First-principles data

formula, case, functional, remark, initial-state O 1s binding-energy shift (relative to its element's mean in the defect-free film) [eV], initial-state O 1s binding-energy shift (relative to the same atom without the defect) [eV]
amorphous In-Ga-Zn oxide (In:Ga:Zn = 1:4:1), "O atom (bonded to 3 Ga; 2.81 Å from the defect) at an O vacancy (charge +2; the missing O was bonded to 1 In and 2 Ga; nearest metals Ga at 2.1 Å, In at 2.1 Å, Ga at 2.6 Å, Ga at 3.0 Å and In at 3.5 Å)", DFT (r2SCAN), "not checked against measurements; a learned potential made the glass; without the cell's charged background, about 0.2 eV higher per unit of positive charge; with the core hole its sign may differ", -0.04, 0.16
"In-Ga-Zn oxide (amorphous, 3:2:1 metal atomic ratio)", "O atom (bonded to 1 In and 2 Ga; 2.65 Å from the defect) at an O vacancy (charge 0; the missing O was bonded to 1 In, 1 Ga and 2 Zn; nearest metals In at 1.7 Å, Zn at 1.9 Å, Zn at 2.2 Å, Ga at 2.6 Å and In at 3.6 Å)", DFT (r2SCAN), not checked against measurements; a learned potential made the glass; includes a lasting rearrangement of the glass; with the core hole its sign may differ, 0.41, 0.34
amorphous In-Ga oxide (In:Ga = 2:1), "O atom (bonded to 3 Ga; 2.76 Å from the defect) at an O vacancy holding one H (charge +1; as H on metal; the missing O was bonded to 2 In and 2 Ga; nearest metals Ga at 1.8 Å, Ga at 2.6 Å, In at 2.7 Å, Ga at 3.5 Å and Ga at 3.5 Å)", DFT (r2SCAN), "not checked against measurements; a learned potential made the glass; includes a lasting rearrangement of the glass; without the cell's charged background, about 0.2 eV higher per unit of positive charge; with the core hole its sign may differ", 0.37, -0.05
amorphous In-Ga-Zn oxide (In:Ga:Zn = 2:3:1), "O atom (bonded to 2 Ga; 3.34 Å from the defect) at interstitial H (charge +1; as a hydroxyl; nearest metals Ga at 2.5 Å, In at 2.7 Å, In at 2.9 Å, Zn at 3.1 Å and Ga at 3.1 Å)", DFT (r2SCAN), "not checked against measurements; a learned potential made the glass; without the cell's charged background, about 0.2 eV higher per unit of positive charge; with the core hole its sign may differ", -0.55, 0.08
amorphous Ga-Zn mixed oxide with a molar Ga-to-Zn ratio of 1:5, "O atom (bonded to 2 Ga and 2 Zn; 3.00 Å from the defect) at an O vacancy (charge 0; the missing O was bonded to 1 Ga and 2 Zn; nearest metals Zn at 1.6 Å, Zn at 1.6 Å, Ga at 1.6 Å, Zn at 3.2 Å and Zn at 3.4 Å)", DFT (r2SCAN), not checked against measurements; a learned potential made the glass; with the core hole its sign may differ, 0.90, -0.01